{"compound": "amorphous SiO2 with 4.1 OH/nm²", "system": "band of the antisymmetric C-H stretch of CH3 bonded to N (mixed with the symmetric C-H stretch of CH3 bonded to C; antisymmetric C-H stretch of CH2 bonded to C and N; the lower in wavenumber of 2 such; one mode per cell) at the reacting site after the step (O)2Hf(NEtMe)2* + H2O → (O)2Hf(NEtMe)(OH)* + HNEtMe (earlier: Hf(NEtMe)4 binds at O-H and loses NEtMe as HNEtMe, then the grafted group loses NEtMe as HNEtMe to another O-H), 1.5 nm² cell", "method": "PBEsol", "remark": "one small patch, and a learned potential made the glass; the product may have lower forms", "mean length of the stretching bonds [Å]": 1.109}